Calculated properties

formula  space group  system  measured  functional  remark  result
bare Ru(0001)  -  loss peak (mostly the symmetric C-H stretch of CH3 bonded to O) in the infrared difference spectrum (after less before, reacting groups only, field normal to the surface, 20 cm-1 line width) of the step OMe* + H* → MeOH (earlier: MeOH dissociates at a bond to H), 1.0 nm² cell  -  r2SCAN+rVV10  such values missed their lab check in r2SCAN+rVV10; the product may have lower forms  ω_harm 2998 cm⁻¹
the gas-phase dissociative electron attachment e⁻ + WOCl → WCl⁻ + O  -  -  -  CCSD(T)//ωB97X-D3(BJ)  not checked against measurements; some of this molecule's thresholds have a large triples correction  thermochemical threshold at 0 K 5.95 eV
the reaction Al(CH3CH(CH2)CH3)2* + IrCl(CO)3* → Al(CH3CH(CH2)CH3)2Cl* + Ir(CO)3* on Al/Ir-terminated IrAl(110)  -  -  -  harmonic transition-state theory on r2SCAN+rVV10//rev-vdW-DF2  the same calculation in rev-vdW-DF2 missed its lab check on barriers; an adsorbate has partly split; only an estimate, as no saddle converged  300 °C reverse rate constant per site at unit coverages, log10(k/s⁻¹) 5.3
bare W(110)  -  inhibitor layer of butylphosphonic acid (bound by BuPO3H2 → PC4H10O3* + ½ H2), 1.48 nm² cell  -  rev-vdW-DF2//r2SCAN+rVV10  r2SCAN+rVV10 missed its lab check on layers' densities and losses; its electronic state is in doubt  ΔE per molecule added, θ = 4.7 → 5.4 nm⁻² -2.09 eV; ΔE per molecule added, θ = 5.4 → 6.1 nm⁻² 0.38 eV
Ir  Fm-3m  Sc on Ir's site at the top of the slip by 1/6[11-2] on (111)  -  r2SCAN  -  QTAIM charge of Sc in the site adjacent to the fault plane 1.61 e; nearest-neighbor distance of Sc on the site nearest the fault plane 2.692 angstrom; Q_Bader(Sc), far from the fault 1.60 e; Sc nearest-neighbour distance far from the fault plane 2.727 angstrom; defect relaxation volume away from the fault, in the bulk-like region 3.0 Å3
transition state in the aqueous cleavage of the Hf-O bond of Hf(OH)3-OTi(OH)3 (a cluster model of doped or mixed HfO2) by acid hydrolysis with H3O⁺  -  3 further explicit waters, etchant at 1 mol/L, hydrolysis; at this point: Hf-O breaks  -  B3LYP-D4/C-PCM  -  length of the Hf–O bond to the leaving group 3.226 angstrom; unsigned wavenumber of the imaginary mode 95 cm⁻¹
diamond cubic Si  Fd-3m  -  -  HSE06  -  isotropic on-site force constant of Si 14.3 eV/Å²
the gas-phase insertion NiCl2 + SiH2 → Ni(SiH2Cl)Cl  -  -  -  PBE0-D3(BJ) on a saddle from the learned potential OrbMol-v2  not checked against measurements; DFT didn't confirm this saddle  singlet transition-state energy without ZPE relative to the free reactants 51.7 kJ/mol
Pca2₁ ZrO2  -  0% biaxial strain in the (001) plane of the film  -  r2SCAN+rVV10  -  Born effective charge Z* of Zr (average) 5.38 e; Born effective charge Z* of O (average) -2.69 e
gaseous MoHF4  -  name: tetrafluorohydridomolybdenum  -  binary-encounter-Bethe (BEB) theory on Hartree-Fock orbitals with an ωB97M-V threshold  not checked against measurements; Hartree-Fock's electronic state may differ from DFT's  total electron-impact ionization cross section at 12 eV 0.0502 Å²; total electron-impact ionization cross section at 15 eV 0.146 Å²; total electron-impact ionization cross section at 20 eV 0.757 Å²; total electron-impact ionization cross section at 30 eV 3.10 Å²; total electron-impact ionization cross section at 50 eV 5.70 Å²; total electron-impact ionization cross section at 70 eV 6.88 Å²
wurtzite-phase AlN (0001) layer between two grounded Zr-terminated ZrB2 (0001) contacts  -  ferroelectric: 8 cation layers, single domain, electrodes: AlB2-type ZrB2 strained to the ferroelectric, interfaces: abrupt  -  RPBE on r2SCAN+rVV10 geometries  not checked against measurements  out-of-plane electric field in the film (negative when opposite to the polarization) 11.8 MV/cm
aluminum impurity at the CSL Σ3 (112)[1-10] symmetric tilt boundary in face-centred cubic copper  -  solute concentration at the boundary of 1 atom/0.63 nm²  -  PBEsol  only its sign in r2SCAN was checked against measurements  Δ(2γ_int) per solute atom in the Rice-Wang model, solute at its most stable site on either fracture surface (negative = embrittling) -0.08 eV
gas-phase reaction BCl2(NHMe) → BCl2 + NHMe  -  -  -  ωB97M(2)//PBE0-D3(BJ)  not checked against measurements  bond dissociation enthalpy (BDE) at 298 K 553.6 kJ/mol
gas-phase dissociative ionization e⁻ + ZnMe(NHMe) → Zn(NHMe) + CH3⁺ + 2 e⁻  -  -  -  PBE0-D3(BJ)//ωB97X-D3(BJ)  not checked against measurements  thermochemical threshold at 0 K 13.13 eV
bare Ge(111), with adatoms and rest atoms (2×2)  -  etch step NF3(g) → F (on 1 Ge) + NF2 (near the surface, with no covalent bond to it) (NF3 breaking its N-F bond), simulation cell with a 1.66 nm² cross-section parallel to the surface  -  RPBE//r2SCAN+rVV10  not checked against measurements; the path was followed in a higher electronic state  energy of reaction, separated reactants to product -1.42 eV
polar orthorhombic (Pca21) ZrO2 with Y on 6.25% of the cation sites, Ce on 3.12% of the cation sites and compensating vacancies on 1.56% of the O sites  -  stress-free, one quasi-random Zr29Y2CeO63 cell, lowest unconstrained path found for polarization reversal in 32 formula units  -  HSE06 on r2SCAN+rVV10 geometries  not checked against measurements  ferroelectric switching barrier 25.7 meV per formula unit
PtSi  Pnma  (101) surface, outer planes as cut: Pt/Pt/Pt2/Si at depths of 0.0/0.1/1.6/1.8 Å, axes: 5.7 × 3.6 × 6.0 Å  PtSi (Pnma): work function = 5.4 eV (300 K)  r2SCAN+rVV10//rev-vdW-DF2  not checked against measurements  E_vac − EF 4.6 eV
SiMe2(NMe2)2 adsorbed on dried amorphous SiO2, with strained, exposed Si and 1.4 free OH per nm²  -  coverage 0.69 per nm², intact  -  ωB97M-V//r2SCAN+rVV10  the same calculation in r2SCAN+rVV10 missed its lab check; one small patch, and a learned potential made the glass; the surface is metastable, as it has a lower form  adsorption energy (negative if bound) -1.97 eV
gaseous SiF3(OPh)⁺  -  doublet, cation of: trifluoro(phenoxy)silane  -  ωB97X-D3(BJ)  -  net Hirshfeld charge on the Si atom 0.73 e; least positive Hirshfeld charge at a single F center -0.15 e; maximum F partial atomic charge (Hirshfeld) -0.14 e; Hirshfeld charge on the phenoxo ligand 0.71 e; Hirshfeld spin density on Si 0.01; Hirshfeld spin density on each fluorine atom 0.00
gas-phase ion-pair formation e⁻ + SiF4(py) → SiF3(py)⁺ + F⁻ + e⁻  -  py: pyridine  -  PBE0-D3(BJ)//ωB97X-D3(BJ)  not checked against measurements  thermochemical threshold at 0 K 8.09 eV
wurtzite ZnO doped with In (4.17% of cation sites), charge-compensated by cation vacancies (2.08% of cation sites)  -  zero stress, one Zn45In2O48 special quasirandom structure (SQS)  -  HSE06 on r2SCAN+rVV10 geometries  this method missed its lab check  calculated bandgap (counting any defect levels) 2.2 eV
am-Ga2O3  -  Ga atom (neighbours O at 1.83, 1.84 and 1.85 Å; H at 1.61 Å; nearest metal Ga at 2.91 Å; 1.61 Å from the defect) at an O vacancy holding one H (charge +1; as H on metal; the missing O was bonded to 3 Ga; nearest metals Ga at 1.7 Å, Ga at 1.9 Å, Ga at 2.1 Å, Ga at 3.3 Å and Ga at 3.4 Å)  -  LAK on r2SCAN geometries  such values missed their lab check; a learned potential made the glass  ⁷¹Ga quadrupolar coupling constant C_Q 6.7 MHz; η (EFG) 0.48
the gas-phase reaction HfI3 → HfI2 + I  -  -  -  PBE0-D3(BJ)  not checked against measurements  bond dissociation enthalpy (BDE) at 298 K 358.7 kJ/mol; ΔS(298 K, 1 bar) for the reaction 113 J/(mol K)
TiSi2  Fddd  dissolved Ru, rich limits set by the pure elements or spontaneous vacancies, ignoring other compounds  -  r2SCAN  not checked against measurements  equilibrium interstitial diffusion activation energy Q in the Ti-rich limit, measured from its lowest-energy site 2.26 eV; equilibrium interstitial diffusion activation energy Q in the Si-rich limit, measured from its lowest-energy site 3.85 eV
Cu + Hg system (two neutral atoms in free space)  -  energies in the center-of-mass system, collision at zero impact parameter, lowest state found  -  scalar-relativistic r2SCAN  not checked against measurements  minimum approach distance at an energy of 1000 eV 0.666 angstrom; minimum approach distance at an energy of 3000 eV 0.4905 angstrom
the gas-phase reaction RuF6 + NH3 → RuF5(NH2) + HF  -  -  -  transition-state theory on PBE0-D3(BJ)  not checked against measurements; the functionals disagree widely; the reactants first form a complex; the barrier from the reactants' complex may be much higher  lg(k′/s⁻¹) at 200 °C and 100 Pa coreactant partial pressure, pseudo-first-order 5.8; lg(k′/s⁻¹) at 300 °C and 100 Pa coreactant partial pressure, pseudo-first-order 5.5; lg(k′/s⁻¹) at 400 °C and 100 Pa coreactant partial pressure, pseudo-first-order 5.3
polar orthorhombic (Pca21) ZrO2 with Sc on 3.12% of the cation sites and F on 1.56% of the anion sites  -  σ = 0, Zr31ScO63F SQS (one configuration), monodomain, direction 1 = longest axis, direction 3 = +P defined from the fluorite structure  -  r2SCAN  not checked against measurements  C44 85 GPa; C55 83 GPa; C66 119 GPa
hydrogen-covered Si(001) with a (2×1) reconstruction  -  neutral Bi atom on Si's site, calculated in a cell of 2.36 square nanometers  -  r2SCAN+rVV10  the dopant has lost some of that site's bonds  change in the cell's outward dipole (with Bi in the top atomic layer, from the slab with Bi in the ninth atomic layer) 0.12 e Å
cubic Al  Fm-3m  freestanding 0.8-nm-thick (100)-oriented thin film, d = 4 ML, current parallel to [001], T = 300 K  -  r2SCAN  not checked against measurements  ballistic-limit G/W 16.1 G₀/nm; conductance per unit cross-section in the ballistic limit 1.56 ×10¹⁵ S/m²; ballistic conductance per unit area relative to bulk 1.06; fraction of bulk conductivity at the same constant scattering time 1.01
HfO2 (polar orthorhombic Pca2₁) doped with Sm on 18.8% of the cation sublattice and charge-balanced by vacancies on 4.69% of O sites  -  σ = 0, Hf26Sm6O61 SQS (one configuration), monodomain, direction 1 = longest axis, direction 3 = +P defined from the fluorite structure  -  r2SCAN+rVV10  not checked against measurements; the polar phase is strongly distorted  e33 -0.70 C m⁻²; e31 -0.45 C m⁻²; e32 -0.53 C m⁻²; e15 0.16 C m⁻²; e24 0.53 C m⁻²
aqueous-phase oxidation of the Ge-H bond in the GeH(GeH3)F-H cluster model of Ge by the HO2⁻ anion  -  extra explicit H2O: 3, etchant: 1 mol/L, reaction type: multistep oxidation  -  ωB97M-V/C-PCM//B3LYP-D4  this method missed its lab check  relative Gibbs energy of the pre-reactive complex (25 °C, separated reactants as zero) 32.2 kJ/mol; ΔG(separated reactants → TS1) for Ge-O formation with 2 H transfers at 25 °C 25.1 kJ/mol; Gibbs free energy change for forming the intermediate adduct from the separated reactants at 25 °C -20.1 kJ/mol; relative Gibbs energy of the post-reaction complex (25 °C, separated reactants as zero) -388.2 kJ/mol
K + Re system (two neutral atoms in free space)  -  lowest electronic state obtained, classical binary collision, repulsive part of the potential only, energy in the centre-of-mass frame  -  scalar-relativistic CCSD(T)  not checked against measurements; less sure, as one determinant describes the pair poorly  momentum-transfer cross section at 100 eV 4.26 Å²; momentum-transfer cross section at 300 eV 2.65 Å²; momentum-transfer cross section at 1000 eV 1.45 Å²